Calculated properties

DFT (r2SCAN) predicts that CuSn₂Sb₃ (Cc) has a cell length a of 7.759 Å, a unit-cell parameter b of 13.42 Å and a lattice parameter c of 7.761 Å.
PET-MAD-S 1.6+D3(BJ) (machine-learned potential) gives Zr₂SSe₃ (Pmn2₁) a shear modulus (VRH average) of 20.53 GPa, a VRH-averaged elastic modulus E of 51.71 GPa and a Poisson's ratio from the Hill-averaged bulk and shear moduli of 0.259.
BEEF-vdW predicts that the point defect Si_Ga (site 4 of 4) in InGa₄Al₃As₈ (Pm) (on 1 of 16 sublattice sites) (remark: doubtful: it includes the strain energy of another functional's geometry) has a ΔE_sub of 1.11 eV.
DFT-LDA predicts that the (100) surface of HfNb₂B₄ (Immm) (7.9-Å-thick slab) has an electronic density of states near the Fermi level (within about 0.2 eV) of 0.314 states/eV per atom.
TASK gives the (100) surface of CaRuSn (P4/nmm) (11.3-Å-thick slab) an electronic density of states near the Fermi level (within about 0.2 eV) of 0.464 states/eV per atom.
PET-OMat-S (machine-learned potential) predicts that the (101̄0) surface of Pd₆SnSb₂ (P6̄2m) (12.9-Å-thick slab) has a surface energy γ of 0.92 J/m2.
DFT (r2SCAN) gives the (110) surface of WVO₄ (I4₁md) (4.7-Å-thick slab) an average nearest-neighbor distance of 1.856 Å, a z_max − z_min of the slab's atomic positions of 4.828 Å and a shortest nearest-neighbor distance of 1.797 Å.
DFT (r2SCAN) gives the (100) surface of CsRbBi₂S₄ (C2) (11.8-Å-thick slab) an average nearest-neighbor distance of 2.734 Å, a z_max − z_min of the slab's atomic positions of 10.70 Å and a shortest nearest-neighbor distance of 2.526 Å.
hybrid DFT (HSE06) gives Sc5Fe (C2/m) an electronic density of states near the Fermi level (within about 0.2 eV) of 0.715 states/eV per atom.
DFT (PBEsol) gives Fe2Zr3Si4 (C2/m) a bulk modulus B of 171 GPa.
hybrid DFT (HSE06) predicts that the (112̄0) surface of MoRu₄Co (P6̄m2) (8.1-Å-thick slab) (remark: doubtful: it includes the strain energy of another functional's geometry) has a surface energy γ of 2.59 J/m2.
hybrid DFT (HSE06) gives RhCoCu2Al6 (P3m1) an electronic density of states near the Fermi level (within about 0.4 eV) of 0.254 states/eV per atom.
rev-vdW-DF2 predicts that the (10-10) surface of Li4SrBi2 (R-3m) (6.9 Å film) has a VBM depth below vacuum of 3.29 eV.
hybrid DFT (HSE06) predicts that the (010) surface of Cu₂CdGeS₃Te (Cm) (7.9-Å-thick slab) has a VBM depth below vacuum of 6.20 eV.
BEEF-vdW gives the (110) surface of Pd5Sn (Cmme) (4.5 Å film) an electronic density of states near the Fermi level (within about 0.2 eV) of 0.983 states/eV per atom.
r2SCAN+rVV10 predicts that a sheet of Mn2GeBr6 (C2/m) (2 layers) has a cleaving energy of 0.21 J/m2.
DFT (PBEsol) gives the point defect Al_Si in Hf₆NiSi₂ (P6̄2m) (on 1 of 6 sublattice sites) a ΔE_sub of 1.19 eV.
DFT (r2SCAN) predicts that the neutral point defect Va_Mn (site 1 of 3) in Mn₃Fe₆CoPt₂ (Pmm2) (supercell size: 48 atoms, reference: pure elements) (remark: doubtful: it includes the strain energy of another functional's geometry) has an energy of formation of 0.42 eV.
PBEsol+DMFT predicts that the point defect Cl_O (next to 4 Ca) in Ca₂Ru₂O₇ (I4₁/amd) (on 1 of 28 sublattice sites) has a largest long-lived d-shell local moment in the paramagnetic state of 1.235 μ_B and a highest instantaneous on-site magnetic moment of the d electrons of 2.040 μ_B.
DFT (r2SCAN) gives LaIrAl3 (I4mm) an electronic density of states near the Fermi level (within about 0.2 eV) of 0.567 states/eV per atom.
hybrid DFT (HSE06) predicts that the (112̄0) surface of Zr₂W₂C₃ (R3̄m) (4.7-Å-thick slab) has a calculated electronic band gap of 0.00 eV.
vdW-DF-cx gives the point defect Pt_Si in Hf₃Si₂ (P4/mbm) (on 1 of 12 sublattice sites) (remark: doubtful: it includes the strain energy of another functional's geometry) a ΔE_sub of 0.47 eV.
hybrid DFT (HSE06) gives Ge substituting for B in chalcopyrite CuBSe2 (I-42d) (1 in 8) a calculated E_LUMO − E_HOMO of 0.000 eV.
DFT (r2SCAN) gives the point defect Au_Pd (site 1 of 4) in NbPd₉Ag₂ (P4/mmm) (on 1 of 18 sublattice sites) a ΔE_sub of 0.39 eV.
r2SCAN+rVV10 predicts that Ta₃RuSe₈ (Cm) has a cell length a of 6.801 Å, a unit-cell parameter b of 25.50 Å and a lattice parameter c of 3.459 Å.
AM05 predicts that the point defect Ni_Cu (next to 4 Al and 8 Cu) in Cu₅Al₄ (I4/mmm) (on 1 of 15 sublattice sites) (remark: doubtful: it includes the strain energy of another functional's geometry) has a ΔE_sub of -0.75 eV.
HSEsol gives the neutral point defect Va_Te in Ti₄BTe₂ (I4/m) (supercell size: 28 atoms) an electronic density of states near the Fermi level (within about 0.4 eV) of 0.542 states/eV per atom.
rVV10 predicts that neutral antisite vanadium on the Mo sublattice (site 2 of 3) in Mo₃VSe₃Te₅ (P3m1) (supercell size: 36 atoms, reference: pure elements) has an energy of formation of -0.08 eV.
optB88-vdW predicts that the (100) surface of Ti₃TaW₄ (Cmm2) (7.9-Å-thick slab) has a calculated electronic band gap of 0.00 eV.
rev-vdW-DF2 predicts that the neutral point defect Sn_Au in SrAu₂ZnSn (I4̄m2) (supercell size: 25 atoms) has an electronic density of states near the Fermi level (within about 0.4 eV) of 0.424 states/eV per atom.
DFT (r2SCAN) predicts that the point defect Cu_Rh (13-fold site) in MoRh₃Al₂ (P4/mmm) (on 1 of 12 sublattice sites) has an electronic density of states near the Fermi level (within about 0.4 eV) of 0.423 states/eV per atom.
PET-OMAD-S (machine-learned potential) predicts that the (001) surface of RhAsP (P21/c) (11.0 Å film) has a surface energy γ of 1.23 J/m2.